According to r²SCAN, the Mg-Zr-Ag compound MgZrAg (space group P4/nmm) has a formation energy per atom of -0.1 eV per atom.
At the r²SCAN level, a S_P center (next to 6 Nb) in ordered Ta0.375Nb0.625As0.375P0.625 (space group P1) (1 out of 10) shows a DOS within ~0.4 eV of EF of 0.266 states/eV per atom.
At the r²SCAN level, a Cu_Cd center (site 3 of 6) in Cd6ZnSTe6 (space group P1) (1 out of 12) shows a computed largest energy gap near the Fermi level of 0.973 eV and a computed energy gap between occupied and unoccupied states of 0.000 eV.
At the GGA-PBEsol level, the Co-Pd-Ni compound Co2PdNi6 (space group C2/m) shows a bulk modulus of 226 GPa.
According to DD-RSH-CAM, a neutral In_Al center (site 4 of 5) in InAl5P2As4 (space group P1) (24-atom supercell) has a computed largest energy gap near the Fermi level of 2.438 eV and a computed energy gap between occupied and unoccupied states of 2.438 eV.
According to GGA-PBEsol, a Co_Ni center in nickel copper oxide NiCu2O4 (space group Fddd) (1 out of 4) has a DOS within ~0.4 eV of EF of 0.533 states/eV per atom, a spin polarization around the Fermi energy of -19.68 %, a net magnetic moment of the simulation cell (spin only) of 8.629 Bohr magnetons and a largest local spin magnetic moment μ_spin of 2.227 Bohr magnetons.
As measured, undoped V2O5 (Pmmn) has a band gap of 2.3 eV. According to HSE, a Rh_V center in B-vanadium pentoxide (space group C2/c) (1 out of 8) (remark: doubtful) has a computed largest energy gap near the Fermi level of 1.188 eV.
According to GGA-PBEsol, a neutral N_i center in hafnium zirconium molybdenum nitride HfZr2MoN4 (space group P3m1) (32-atom simulation cell, with respect to the elemental phases) has a formation energy of 1.8 eV.
At the GGA-PBEsol level, ZnInPS (space group R3m) shows an elastic tensor component C13 of 40.57 GPa, an elastic tensor component C33 of 127.6 GPa, an elastic tensor component C44 of 26.99 GPa, a VRH Poisson's ratio of 0.302, a longitudinal wave velocity of the polycrystalline aggregate of 4.950 km/s and a vt (polycrystal) of 2.635 km/s.
According to HSE, a Ga_Hg center (9-fold site) in Ca-Hg compound Ca5Hg3 (space group Fmmm) (1 out of 12) (remark: doubtful: it includes the strain energy of another functional's geometry) has a substitutional energy of 0.3 eV.
According to GGA-PBEsol, the Fe-Co-Ni compound Fe3CoNi6 (space group P2_1/m) has a formation energy per atom of 0.0 eV per atom.
According to SevenNet-0 (machine-learned potential), a neutral V_Se center (site 2 of 3) in Sc5TeSe5 (space group P-1) (33-atom simulation cell, with respect to the elemental phases) has a formation energy of 4.0 eV.